Calculations on WAl12 (Im-3) with rev-vdW-DF2 yield a volume of 16.8 Å³/atom.
Calculations on gaseous SeF3 (name: selenium trifluoride) with binary-encounter-Bethe (BEB) theory on Hartree-Fock orbitals with an ωB97M-V threshold (remark: not checked against measurements) yield a Maxwell-averaged electron ionisation rate coefficient ⟨σv⟩ at Te = 2 eV of 2.9e-17 m³/s, a Maxwell-averaged electron ionisation rate coefficient ⟨σv⟩ at Te = 3 eV of 3.4e-16 m³/s, a Maxwell-averaged electron ionisation rate coefficient ⟨σv⟩ at Te = 5 eV of 3.2e-15 m³/s and a Maxwell-averaged electron ionisation rate coefficient ⟨σv⟩ at Te = 10 eV of 2.4e-14 m³/s.
Calculations on an Al atom (bonded to 5 O at 1.86 to 1.95 Å; 2.2 Å into the amorphous Al2O3 from the interface) in a stack of Al2O3 on GaAs(001) with As termination with HSE06 (remark: one small model of the interface) yield a net charge on Al from ground-state IAO population analysis of 1.21 e.
Calculations on wurtzite AlN with Mg on 4.17% of the cation sites and Ta on 2.08% of the cation sites (stress-free, one quasi-random Al45Mg2TaN48 cell) with r2SCAN+rVV10 yield a crystal volume per cation-sublattice site of 21.05 Å³, a c/a of 1.596 and an average internal structural parameter u of 0.3826.